Within r²SCAN, the (0001) surface plane of SnTaS2 in P63/mmc (remark: on the Sn side of (0001), next to Sn) is found to have a barrier to splitting adsorbed H2O in r2SCAN of 1.43 eV, a barrier to splitting gaseous H2O in r2SCAN of 1.37 eV, an energy of H2O's fragments side by side in r2SCAN of 0.88 eV and a transition-state energy for splitting H2O in r2SCAN of 1.369 eV.